Computed values

Formula & Space group & System & Functional & Remark & Conduction-band effective mass [m_0] \\
\hline
Ge2SSe & P21/m & - & PBE & - & 0.25 \\
ZnCd3Se4 & I-42m & sheet, 1 layer & LDA & - & 0.32 \\
2H-WSSe & P63mc & - & LDA & - & 0.48 \\
Th2SiGeO8 & No. 119 & - & r2SCAN & - & 0.74 \\
GaBP2 & No. 156 & - & PBEsol & doubtful: the gap is so narrow that the bands may be inverted & 0.32 \\
Hf2ZrS6 & No. 12 & - & PBE+D3(BJ) & doubtful & 0.58 \\
MoW3Se6Te2 & - & sheet & PBE & - & 0.43 \\
Ca2OsH6 & No. 225 & - & r2SCAN+SOC & - & 0.74 \\
Cd3SSe2 & Cmc21 & - & PBE & - & 0.07 \\
MgCd4HgSeS5 & Cm & - & AM05 & - & 0.13 \\
Al5InGa2P2As6 & No. 6 & - & r2SCAN & doubtful & 0.35 \\
CdI2-type magnesium diiodide & - & 2D slab, N = 4 layers & r2SCAN+D3(BJ) & doubtful: the result may have an error that comes from the set-up or the analysis & 0.40 \\
Hf2TiSnS8 & - & 2D slab & GLLB-SC & - & 0.39 \\
Na2TaNbO6 & No. 83 & - & optB88-vdW & - & 0.43 \\
In2SeS & Pm & - & PBE+D3 & - & 0.11 \\
Ge3STe2 & Cm & - & PBEsol & - & 0.18 \\
BaSr2Ti3O9 & No. 164 & - & PBE & - & 0.59 \\
Be6Te5Se & No. 8 & - & LDA & doubtful & 0.34 \\
Y2TaNbO8 & No. 5 & - & PBEsol & - & 2.94 \\
tin(II) oxide (SnO) & No. 31 & 2D slab, N = 4 layers & PBE+D3(BJ) & - & 0.30 \\
HfZrSn2Si4O16 & No. 115 & - & PBE & - & 0.42 \\
2H-tungsten(IV) telluride & No. 194 & - & rVV10 & - & 0.46 \\
KH2P & No. 11 & - & r2SCAN & - & 0.67 \\
Al3In3P4As2 & No. 8 & - & PBE & - & 0.10 \\